At the r2SCAN+rVV10 level, ZnEt2 adsorbed on bare monoclinic HfO2(-111) (intact molecule, surface coverage 0.76 nm^-2) shows a shortest bond from adsorbate C to surface Hf of 2.76 Å, a shortest bond from adsorbate Zn to surface O of 2.08 Å, a largest change in Zn-C bond length on adsorption of 0.102 Å and a largest change in C-H bond length on adsorption of 0.011 Å.